At the PBEsol level, tetragonal (P42/nmc) Hf0.25Zr0.75O2 with Mg on 3.12% of the cation sites and compensating vacancies on 1.56% of the O sites (stress-free, one quasi-random Zr24Hf7MgO63 cell) (remark: the same calculation in r2SCAN+rVV10 missed its lab check) shows an energy relative to the polar orthorhombic Pca2_1 phase of 24.9 meV per formula unit.
According to HSE06 on r2SCAN+rVV10 geometries, antipolar orthorhombic (Pbca) HfO₂ with La on 12.5% of the cation sites and compensating vacancies on 3.12% of the O sites, the dopants filling adjacent cation planes in turn normal to the polar phase's b axis (Hf₂₈La₄O₆₂ supercell, cell shape and volume relaxed to zero stress) (remark: not checked against measurements) has an energy relative to the polar orthorhombic Pca2_1 phase of -7.3 meV per formula unit.
According to LDA, tetragonal (P42/nmc) HfO2 with Y on 12.5% of the cation sites and Mo on 6.25% of the cation sites (stress-free, one quasi-random Hf26Y4Mo2O64 cell) (remark: the same calculation in r2SCAN+rVV10 missed its lab check; the tetragonal cell is distorted, and is tetragonal only on average) has an energy relative to the polar orthorhombic Pca2_1 phase of -9.0 meV per formula unit.
According to r2SCAN+rVV10, monoclinic (P21/c) HfO2 with Ca on 6.25% of the cation sites and Nb on 12.5% of the cation sites (stress-free, one quasi-random Hf26Nb4Ca2O64 cell) (remark: not checked against measurements) has an energy relative to the polar orthorhombic Pca2_1 phase of -59.8 meV per formula unit.
At the LDA level, P21/c Hf₀.₇₅Zr₀.₂₅O₂ with 3.12% of the cations replaced by Sr, charge-balanced by O vacancies at 1.56% site concentration (fully relaxed, single Hf₂₃Zr₈SrO₆₃ SQS) (remark: not checked against measurements) shows an energy relative to the polar orthorhombic Pca2_1 phase of -32.6 meV per formula unit.
At the HSE06 on r2SCAN+rVV10 geometries level, HfO₂, tetragonal, S.G. P42/nmc, cation sites 3.12% Mg and 6.25% Nb (fully relaxed, single Hf₂₉Nb₂MgO₆₄ SQS) (remark: the same calculation in r2SCAN+rVV10 missed its lab check) shows an energy relative to the polar orthorhombic Pca2_1 phase of 56.0 meV per formula unit.
At the r²SCAN level, monoclinic (P21/c) Hf0.5Zr0.5O2 with Gd on 12.5% of the cation sites and F on 6.25% of the anion sites (stress-free, one quasi-random Hf14Zr14Gd4O60F4 cell) (remark: not checked against measurements) shows an energy relative to the polar orthorhombic Pca2_1 phase of -43.5 meV per formula unit.